Simulation summary

Task: estimate the DFT-r2SCAN result for CoGa4 (Im-3m, no. 229) (remark: metallic, and in good metals electrons carry most of the heat).
Answer: Pugh's ductility index (B/G) 1.84, longitudinal speed of sound 4.88 km s⁻¹, transverse acoustic velocity 2.74 km s⁻¹, average speed of sound 3.05 km s⁻¹, Θ_D 355 K and lower limit of lattice thermal conductivity 0.88 W m-1 K-1

Task: estimate the DFT-r2SCAN result for La3Rh2Al9 (Immm) (remark: metallic, and in good metals electrons carry most of the heat).
Answer: Pugh's ductility index (B/G) 1.49, longitudinal speed of sound 5.68 km s⁻¹, transverse acoustic velocity 3.38 km s⁻¹, average speed of sound 3.74 km s⁻¹, Θ_D 410 K and lower limit of lattice thermal conductivity 0.94 W m-1 K-1